Simulation summary

HISS gives a Bi-for-Zr substitution in Al$_4$Zr$_2$C$_5$ (R-3m, No. 166) (on 1 of 6 sublattice sites) a density of states N(E) averaged over approximately E$_F$ ± 0.4 eV of 0.146 states/eV per atom.